Simulation summary

Compound	Space group	Case	Theory	Remark	Electron affinity [eV]	lab value
Au₂Rb₄O(010) slab	C2/m	d_slab = 6.5 Å	HISS+SOC	-	1.57	-
SbS₂	-	Te_S center (next to 1 Sb) in a sheet, on 1 of 20 sublattice sites	PBEsol	doubtful	3.60	-
Li₂SeI₆	R3̄	sheet, 1-layer slab	MS0	-	4.39	-
AlGaS₃	Cmc2₁	sheet, N = 2 layers	TASK	-	3.05	-
potassium bismuth sulfide (KBiS₂)	P3̄m1	(101̄0) surface, d_slab = 14.0 Å	MS1	-	3.32	-
CdC₄N₂H₄Cl₂(100) slab	C2/m	d_slab = 11.5 Å	r²SCAN	-	4.01	-
ordered Cd₀.₂Hg₀.₈S(010) slab	Cm	d_slab = 4.2 Å	HSE06	-	3.94	-
AsP₅	-	P_As⁰ center in a sheet, 30-atom host supercell	r²SCAN	doubtful	4.14	-
Au₂CsF₇(001) slab	C2/c	d_slab = 12.6 Å	r²SCAN+D3(BJ)-ATM	-	5.73	-
BaSnO3	R-3	(11-20) surface, 11.4 Å film	LDA	-	3.34	BaSnO3 (Pm-3m): electron affinity = 3.91 eV
MnTlSbI₆(112̄0) slab	P312	d_slab = 7.5 Å	PBEsol	-	4.09	-
Ba2HgAsSb	P21/m	(010) surface, 9.4 Å film	HLE16	-	3.06	-